First-principles data

Formula; Case; Method; Remark; Result
O vacancy near the amorphous SiO2/amorphous InGaZnO4 interface; 0.1 Å deep in the a-SiO2 layer measured from interface 2, bonded to 2 In and 1 Si; TASK; "one site in one model; a metastable level in HSE06; a nearby site is lower; a lower state of another sort isn't counted; the same calculation in HSE06 missed its lab check"; thermodynamic charge-state transition energy (+2/+1) measured from the valence band top of amorphous InGaZnO4 1.83 eV
O vacancy near the amorphous Al2O3/amorphous InGaZnO4 interface; in the amorphous InGaZnO4, 0.7 Å away from interface 2; TASK; "one site in one model; a metastable level in HSE06; the same calculation in HSE06 missed its lab check"; thermodynamic charge-state transition energy (+1/0) measured from the valence band top of amorphous InGaZnO4 1.06 eV
O vacancy near the amorphous HfO2/amorphous InGaZnO4 interface; in the amorphous InGaZnO4, 6.3 Å away from interface 1; TASK; "one site in one model; the glass itself may hold the carrier; a nearby site is lower; a lower state of another sort isn't counted; includes a wider rearrangement of the stack; a lower structure may be missing; the same calculation in HSE06 missed its lab check"; thermodynamic charge-state transition energy (+2/0) measured from the valence band top of amorphous InGaZnO4 1.58 eV